When one impact of a neutral 25 eV Br atom on clean Si(100)-p(2×2) with buckled dimers (normal incidence, aimed 0.1 Å from the topmost Si atom, impact parameters 0.10 Å to top-layer Si and 1.82 Å to Si lying 1.4 Å below the top, slab temperature 0 K) is calculated with PBEsol on r2SCAN geometries (remark: not checked against measurements; not converged with the k-mesh; one trajectory, not a mean), the residual energy change of the relaxed slab with the Br and everything it emitted, at rest, versus the pristine slab and the isolated projectile is 1.01 eV.